{"compound": "CsCl-type CaTl", "space_group": "Pm-3m", "experiment": "a = 3.855 Å (CsCl type)", "method": "r²SCAN", "lattice constant a [Å]": 3.857}